Simulation summary

Mg2RhIrSn4 [Amm2] | r2SCAN | real part of the dielectric function at 633 nm: 3.5 | dielectric loss factor ε″ at 633 nm wavelength: 24
Cs3BaMg2H9 [P-3m1] | r²SCAN shifted to the HSE06 gap | direct-transition absorption onset at α = 1 × 10⁴ cm⁻¹: 3.89 eV | computed absorption edge offset above Eg: 0.34 eV | direct-transition absorption onset at α = 10 × 10⁴ cm⁻¹: 4.35 eV | 589 nm absorption coefficient due to k-conserving transitions: 0.00 per μm | limiting efficiency of a 0.5-micrometre-thick solar cell based on the direct absorption spectrum: 0.5 %
Ca2Cu3ZnGe4 [P-4m2] | r2SCAN | shear modulus G: 36.3 GPa | E: 95.1 GPa | Poisson ratio: 0.31 | crystallographic density Dx: 5.92 g/cm3 | bulk modulus: 83.0 GPa | universal anisotropic index: 0.10
La2SbSe5 [Pbam] | r²SCAN+rVV10 | interband contribution to ε2 at 3 eV: 9.6 | interband contribution to ε2 at 5 eV: 11
Sr3CePu2N6 [C2/m] | HSE06 | computed min. direct gap: 1.35 eV
Ce4US10 [I4/m] | r2SCAN | ab-plane effective electron mass: 23 m_e | me* along c: 19 m_e
LaFe2Al [Pmma] | r2SCAN | volume: 19 A^3/atom
TaV6W5 [Immm] | r2SCAN | DOS at EF: 0.98 per eV per atom
FrLiMnSe2 [I-4m2] | HSE06 | computed bandgap: 3.1 eV
Np2ClF6 [Immm] | r²SCAN+U | volume: 16 A^3/atom
La3Si2O8F [C2/c] | r2SCAN | incompressibility: 113 GPa
sodium monophosphide (NaP) [P212121] | r2SCAN | pressure derivative of the band gap: 35.9 meV/GPa | computed V(dE_g/dV): -1.07 eV | computed logarithmic volume derivative of the minimum direct bandgap: -1.02 eV | bulk modulus: 29.9 GPa
Cs2CaPuO6 [Fm-3m] | r2SCAN | r²SCAN energy gap without spin-orbit interaction: 0.62 eV
Zn6O(BO3)3(OH) [R3c] | HSE06 | computed bandgap: 4.8 eV
Li2LaTbO2Se2 [P4mm] | r2SCAN (remark: 4f levels left out) | computed bandgap: 3.1 eV
AgZn3Ga12 [C2/m] | r2SCAN | E_form: 0.1 eV atom⁻¹
Rb2InAlSe4 [Fddd] | r²SCAN+rVV10 | computed min. direct gap: 2.55 eV
Y2CF [P2/m] | r2SCAN | unscreened plasma frequency: 0.69 eV | rms electron group velocity at EF: 1.83 ×10⁵ m/s | product of resistivity and mean free path: 202 ×10⁻¹⁶ Ω m² | minimum unscreened plasma frequency: 0.55 eV | ωp,max: 0.76 eV | electrical resistivity times electron mean free path (ρ·λ) for transport along the best axis: 174 ×10⁻¹⁶ Ω m²
PuZrF7 [P21] | r²SCAN+U | shortest Zr–F distance: 2.00 Å | shortest Pu–F distance: 2.28 Å
Ag3AuIn2 [Cmmm] | r2SCAN | mean atoms-in-molecules (AIM) charge on Ag: -0.08 e | mean atoms-in-molecules (AIM) charge on Au: -0.62 e | mean atoms-in-molecules (AIM) charge on In: 0.43 e
Ag9Ge2O8(NO3) [P1] | r2SCAN | effective mass mn* for electrons 18° away from [1−10]: 0.37 m_e | effective electron mass at 19° to the ab-plane normal: 0.53 m_e | effective mass mn* for electrons 11° away from [110]: 0.88 m_e
Na8HfP4 [Fd-3m] | r2SCAN | zz component of the Hf electric-field-gradient tensor in its principal axis system: 0.00 ×10²¹ V/m² | zz component of the P electric-field-gradient tensor in its principal axis system: -2.81 ×10²¹ V/m² | P-site field-gradient asymmetry parameter: 0.00
Sr2Co(OH)6 [P21/c] | r²SCAN+U | shear modulus G: 31.7 GPa | E: 80.5 GPa | Poisson ratio: 0.27 | crystallographic density Dx: 3.90 g/cm3 | bulk modulus: 58.4 GPa | universal anisotropic index: 0.24
C4H5CoN9 [P21/c] | r²SCAN+rVV10 | mean Bader basin volume V_Bader of Co: 9.2 Å³ | mean Bader basin volume V_Bader of C: 9.0 Å³ | mean Bader basin volume V_Bader of N: 13.6 Å³ | mean Bader basin volume V_Bader of H: 4.6 Å³